Computed values

[r²SCAN+rVV10] TaN(11-20) [P-6m2]/Ti5Si3(0001), coincidence cell 3: work of separation = 4.19 J m⁻², shortest nearest-neighbour distance across the interface = 1.92 Å, work function difference (TaN minus Ti5Si3) = 1.74 eV
[r²SCAN+rVV10] ScTaO4(010)/Bi2Se3(0001): work of separation = 0.318 J m⁻², shortest nearest-neighbour distance across the interface = 3.00 Å, interfacial dipole = 0.196 eV
[r²SCAN+rVV10 with HSE06 band edges] BaZrN2(001)/Na2PtO2(010) stack: ΔEv (BaZrN2 relative to Na2PtO2) = 1.03 eV, ΔEc (BaZrN2 relative to Na2PtO2) = -0.177 eV
[r²SCAN+rVV10] Fd-3m TiW(100) [bcc (100)] on I-4 BAsO4(100): shortest nearest-neighbour distance across the interface = 1.92 Å, interfacial dipole = -2.56 eV
[r²SCAN+rVV10 with HSE06 band edges] Bi2O2Se(103)/PtAs2(110) stack: ΔEv (Bi2O2Se relative to PtAs2) = -0.619 eV, ΔEc (Bi2O2Se relative to PtAs2) = -0.386 eV
[r²SCAN+rVV10] cubic BN(100)/BaZrO3(100): work of separation = 2.63 J m⁻², shortest nearest-neighbour distance across the interface = 1.38 Å, interfacial dipole = 1.91 eV
[r²SCAN+rVV10] Pnma TiSi(210) on I4/mcm Mo5Ge3(100): work of separation = 2.25 J m⁻², shortest nearest-neighbour distance across the interface = 2.36 Å, work function difference (TiSi minus Mo5Ge3) = 0.341 eV
[r²SCAN with hybrid band edges] amorphous Ti0.9Al0.1O1.42N0.35–GaN interface (remark: a learned potential made the glass): hole tunneling barrier = 0.0940 eV
[r²SCAN+rVV10 with HSE06 band edges] LaZn(110) on CdZnTe2(100) [zincblende (110)] (remark: this method failed a lab check: a barrier's change between two metals on one substrate): n-type Schottky barrier height = 0.417 eV, p-type Schottky barrier height = 1.11 eV
[r²SCAN+rVV10] Pt(110)/Sr2PdO3(001): shortest nearest-neighbour distance across the interface = 2.14 Å, interfacial dipole = 3.04 eV
[r2SCAN] cubic TlZnZr6 [Pm-3]: net spin moment = 0.00 Bohr magnetons per atom
[r²SCAN+rVV10] ScAlN2(110) [wurtzite (10-10)]/SrTiO3(110): work of separation = 1.46 J m⁻², shortest nearest-neighbour distance across the interface = 1.78 Å, interfacial dipole = -0.262 eV